Simulation summary

Q: What does DFT-HSE06 give for the As$_\text{i}$ defect in rhombohedral antimony tritelluride (remark: a lower state may be missing; a charge may not be stable; a further charge may be stable; this method missed its lab check)?
A: The most positive stable charge is 3 e.

Q: What does DD-RSH-CAM give for the Pb$_\text{Al}$ defect in luzonite Ga$_{0.75}$Al$_{0.25}$As (ordered phase of the alloy) (remark: this method missed its lab check)?
A: The most positive stable charge is 1 e and the q$_{min}$ (lowest stable charge state) is -1 e.

Task: estimate the r2SCAN+rVV10 with HSE06 band edges result for the W$_\text{Pb}$ defect in B1 lead(II) selenide (remark: a charge may not be stable; a further charge may be stable; this method missed its lab check).
Answer: most positive stable charge 4 e

Task: estimate the DFT-HSE06 result for interstitial Pt in In3AlAs4 (P-43m) (an ordered alloy) (remark: a lower state may be missing; this method missed its lab check).
Answer: most positive stable charge 1 e and q$_{min}$ (lowest stable charge state) 0.00 e

Task: estimate the r2SCAN+rVV10 with HSE06 band edges result for Al on Cd's site in zinc-blende CdTe (F-43m) (remark: this method missed its lab check).
Answer: most positive stable charge 1 e and q$_{min}$ (lowest stable charge state) 0.00 e

Q: What does r2SCAN with HSE06 band edges give for the W$_\text{i}$ defect in silicon carbodiimide nitride (Si$_{2}$CN$_{4}$) (Aea2) (remark: a lower state may be missing; the carriers may be the host's own; a charge may not be stable; a further charge may be stable)?
A: The most positive stable charge is 3 e and the q$_{min}$ (lowest stable charge state) is -3 e.

Task: estimate the r2SCAN with HSE06 band edges result for the Se$_\text{O}$ defect in cubic scandium(III) oxide (remark: a further charge may be stable).
Answer: most positive stable charge 6 e

Q: What does DD-RSH-CAM give for the Pd$_\text{La}$ defect in rhombohedral perovskite lanthanum aluminum oxide?
A: The most positive stable charge is 1 e and the q$_{min}$ (lowest stable charge state) is -3 e.